When p-type transport in monoclinic ordered CuGaTe1.5Se0.5 in No. 5 is calculated with r2SCAN with spin–orbit coupling (remark: The undoped crystal's own electrons and holes change the coefficient by 10 μV/K or more up to 10¹⁹ per cm³ at 900 K, and the second set's often at heavier doping and lower temperature too. Those values hang on the gap, and on giving electrons and holes the same relaxation time. r2SCAN usually makes a gap too narrow. HSE06 gives these bands a gap of 1.19 eV), the peak relaxation-time-normalized power factor at room temperature is 6.0 ×10¹⁰ W/(m K² s), the peak relaxation-time-normalized power factor at 600 K is 23 ×10¹⁰ W/(m K² s) and the peak relaxation-time-normalized power factor at 900 K is 45 ×10¹⁰ W/(m K² s).
When holes in Mg2Nb2O7 in C2/m is calculated with r2SCAN with spin–orbit coupling, the peak relaxation-time-normalized power factor at room temperature is 8.7 ×10¹⁰ W/(m K² s), the peak relaxation-time-normalized power factor at 600 K is 19 ×10¹⁰ W/(m K² s) and the peak relaxation-time-normalized power factor at 900 K is 24 ×10¹⁰ W/(m K² s).